First-principles data

Cd1 Mg1 O5 Zn3 (R3m), Al replacing Cd, 1/4 substitution by PET-MAD-S 1.6 (machine-learned potential) -> substitution energy -5.01 eV
Hf1 O8 Ti2 W1 (Pmm2), In replacing Ti (site 1 of 2), 1/4 substitution by PBEsol -> substitution energy 3.92 eV